| compound | system | method | lower bound on the transition state's imaginary frequency [cm-1] |
|---|---|---|---|
| Ge(111):H | reaction GeH3SiH3(g) + H* → GeH3* + SiH4(g) (exchange with a surface group; the molecule's Ge atom gives one of its own H atoms to the leaving group, and takes the surface's) at a surface Ge atom, 1.25 nm² cell | r2SCAN+rVV10 | 591 |